r2SCAN+U gives BiZnCoO5 [P21/c] a hole mass (along b) of 5.7 m_e, a hole mass (along c) of 8.2 m_e and a hole mass (normal to the bc plane) of 45 m_e.